[B3LYP-D4/C-PCM with no outer waters] [Ga(C2H3N3)(H2O)5]3+ in water, octahedral, singlet, ligand bound by 1 ring N, protonated at ring N; ligand, in any protonation state: 1,2,3-triazole: r(Ga–N_ring) = 2.016 Å, shortest bond distance between gallium and an aqua ligand = 2.001 Å, longest Ga–OH2 bond length = 2.018 Å
[B3LYP-D4/C-PCM with no outer waters] aqueous [Ga(C5H5N)(H2O)5]³⁺, octahedral, singlet, ligand bound by 1 ring N; ligand, in any protonation state: pyridine: r(Ga–N_ring) = 2.017 Å, shortest bond distance between gallium and an aqua ligand = 2.013 Å, longest Ga–OH2 bond length = 2.030 Å
[B3LYP-D4/C-PCM with no outer waters] aqueous [Ga(C2H4N4)(H2O)5]³⁺, octahedral, singlet, ligand bound by 1 ring N, protonated at ring N; ligand, in any protonation state: 3-amino-1,2,4-triazole: r(Ga–N_ring) = 1.987 Å, shortest bond distance between gallium and an aqua ligand = 2.012 Å, longest Ga–OH2 bond length = 2.029 Å
[B3LYP-D4/C-PCM with no outer waters] aqueous [Ga(C6H5N3)(OH)(H2O)4]²⁺, octahedral, singlet, ligand bound by 1 ring N, protonated at ring N; ligand, in any protonation state: benzotriazole: r(Ga–N_ring) = 2.043 Å, d(Ga–OH) = 1.851 Å, shortest bond distance between gallium and an aqua ligand = 2.053 Å, longest Ga–OH2 bond length = 2.081 Å
[B3LYP-D4/C-PCM with no outer waters] [Ga(C3H4N2)2(H2O)4]3+ in water, octahedral, singlet, ligand bound by 2 ring N, protonated at ring N ×2; ligand, in any protonation state: pyrazole: r(Ga–N_ring) = 2.001 Å, shortest bond distance between gallium and an aqua ligand = 2.016 Å, longest Ga–OH2 bond length = 2.044 Å